Computed values

With r2SCAN+rVV10 with HSE06 band edges, we obtain for Pa-3 MgTe2(100) on R-3m BaSiF6(10-10) a valence band offset Ev(MgTe2) − Ev(BaSiF6) of 5.76 eV and a conduction band offset Ec(MgTe2) − Ec(BaSiF6) of -2.81 eV.
Calculations on lanthanum yttrium oxide (100) [Pnma] on silver indium selenide (110) [I-42d] with r2SCAN+rVV10 with HSE06 band edges yield a valence band offset Ev(LaYO3) − Ev(AgInSe2) of -1.69 eV and a conduction band offset Ec(LaYO3) − Ec(AgInSe2) of 3.78 eV.
With r2SCAN+rVV10 with HSE06 band edges, we obtain for platinum diarsenide (100) [Pa-3] on barium stannate (100) [Pm-3m] a valence band offset Ev(PtAs2) − Ev(BaSnO3) of 2.22 eV.
With r2SCAN+rVV10 with HSE06 band edges, we obtain for gallium antimonide (110) [F-43m] on silica(10-10) [P3221], fit 3 a valence band offset Ev(GaSb) − Ev(SiO2) of 4.10 eV and a conduction band offset Ec(GaSb) − Ec(SiO2) of -3.15 eV.
With r2SCAN+rVV10 with HSE06 band edges, we obtain for AlInP2(001) [P-4m2] [zincblende (100)] on BiCuS2(001) [Pnma] a valence band offset Ev(AlInP2) − Ev(BiCuS2) of 0.748 eV and a conduction band offset Ec(AlInP2) − Ec(BiCuS2) of 1.73 eV.
Calculations on zinc metagermanate (0001) [R-3] on Ge2As2Te5(0001) [P-3m1] with r2SCAN+rVV10 with HSE06 band edges yield a valence band offset Ev(ZnGeO3) − Ev(Ge2As2Te5) of -1.49 eV and a conduction band offset Ec(ZnGeO3) − Ec(Ge2As2Te5) of 2.52 eV.
Calculations on tin dioxide (100) [P42/mnm] on arsenic telluride (001) [C2/m] with r2SCAN+rVV10 with HSE06 band edges yield a valence band offset Ev(SnO2) − Ev(As2Te3) of -3.26 eV and a conduction band offset Ec(SnO2) − Ec(As2Te3) of -1.07 eV.
Calculations on silica(10-10) [P3221] on tantalum oxynitride (100) [P21/c] with r2SCAN+rVV10 with HSE06 band edges yield a valence band offset Ev(SiO2) − Ev(TaON) of -2.04 eV and a conduction band offset Ec(SiO2) − Ec(TaON) of 2.75 eV.